According to r²SCAN+rVV10, the point defect H_i in ordered CdTe0.25Se0.75 (space group P-43m) (remark: may include the filling of a band) has a binding energy E_b of one inserted H atom of -1.76 eV.

At the r²SCAN level, the point defect H_i in CMoV (space group P3m1) shows a binding energy E_b of one inserted H atom of 0.12 eV, a V(host + one H atom) − V(host) of 2.3 Å3 and a ΔM_tot of the cell on adding one H atom of 0.00 μ_B.

At the PBEsol level, the point defect H_i in B2Nb3 (space group P4/mbm) shows a binding energy E_b of one inserted H atom of 0.08 eV, a V(host + one H atom) − V(host) of 2.8 Å3 and a ΔM_tot of the cell on adding one H atom of 0.00 μ_B.

At the r²SCAN+rVV10 level, interstitial H in Sc3SbTe3 (space group I4132) shows a binding energy E_b of one inserted H atom of -1.11 eV, a V(host + one H atom) − V(host) of 4.1 Å3 and a ΔM_tot of the cell on adding one H atom of 0.00 μ_B.

At the r²SCAN level, the point defect H_i in Co8Ni3 (space group C2/m) shows a binding energy E_b of one inserted H atom of -0.25 eV, a V(host + one H atom) − V(host) of 2.1 Å3, a ΔM_tot of the cell on adding one H atom of -0.32 μ_B and a decrease in total magnetic moment on adding one H atom of 0.32 μ_B.

According to r²SCAN, interstitial H in CoAl3 (space group C2/m) has a binding energy E_b of one inserted H atom of -0.23 eV, a V(host + one H atom) − V(host) of 1.8 Å3 and a ΔM_tot of the cell on adding one H atom of 0.00 μ_B.

At the r²SCAN level, the point defect H_i in As2Pd7Sc (space group I4/mmm) shows a binding energy E_b of one inserted H atom of -0.27 eV, a V(host + one H atom) − V(host) of 2.8 Å3 and a ΔM_tot of the cell on adding one H atom of 0.00 μ_B.

According to r²SCAN, the point defect H_i in C4HfNb3 (space group Pm-3m) has a binding energy E_b of one inserted H atom of -1.54 eV, a V(host + one H atom) − V(host) of 3.6 Å3 and a ΔM_tot of the cell on adding one H atom of 0.00 μ_B.

At the r²SCAN level, the point defect H_i in BiLuO2 (space group R-3m) shows a binding energy E_b of one inserted H atom of -1.07 eV, a V(host + one H atom) − V(host) of 10.3 Å3 and a ΔM_tot of the cell on adding one H atom of 0.00 μ_B.

At the r²SCAN level, interstitial H in Nb2Pt (space group P42/mnm) shows a binding energy E_b of one inserted H atom of 0.24 eV, a V(host + one H atom) − V(host) of 2.4 Å3 and a ΔM_tot of the cell on adding one H atom of 0.00 μ_B.

At the r²SCAN level, the point defect H_i in Hf5N2 (space group C2/c) shows a binding energy E_b of one inserted H atom of 0.58 eV, a V(host + one H atom) − V(host) of 0.8 Å3 and a ΔM_tot of the cell on adding one H atom of 0.00 μ_B.

According to r²SCAN, the point defect H_i in Sn5Sr3 (space group Cmcm) has a binding energy E_b of one inserted H atom of -0.11 eV, a V(host + one H atom) − V(host) of 3.1 Å3 and a ΔM_tot of the cell on adding one H atom of 0.00 μ_B.

According to r²SCAN+U, the point defect H_i in BaNiO2 (space group Cmcm) has a binding energy E_b of one inserted H atom of -0.10 eV, a V(host + one H atom) − V(host) of 4.0 Å3 and a ΔM_tot of the cell on adding one H atom of 3 μ_B.

According to r²SCAN, interstitial H in Fe2GeSi (space group P4/mmm) has a binding energy E_b of one inserted H atom of -1.52 eV, a V(host + one H atom) − V(host) of 10.2 Å3 and a ΔM_tot of the cell on adding one H atom of 0.15 μ_B.

At the r²SCAN level, interstitial H in TiSiO4 (space group F-43m) shows a binding energy E_b of one inserted H atom of -1.60 eV, a V(host + one H atom) − V(host) of -39.5 Å3 and a ΔM_tot of the cell on adding one H atom of 1 μ_B.

According to r²SCAN, interstitial H in Y3TaN4 (space group Cmmm) has a binding energy E_b of one inserted H atom of -0.60 eV, a V(host + one H atom) − V(host) of 4.5 Å3 and a ΔM_tot of the cell on adding one H atom of 0.00 μ_B.